Calculated properties

| Formula | System | Theory | Remark | Average reaction energy from zero to this coverage [eV] |
|---|---|---|---|---|
| O-covered Rh(100) at a coverage of 0.9 O atoms/nm², starting from the clean surface | reaction H2O(g) → O(surface) + H2(g), 1.15 nm² cell | rev-vdW-DF2//r2SCAN+rVV10 | r2SCAN+rVV10 missed its lab check | 0.23 |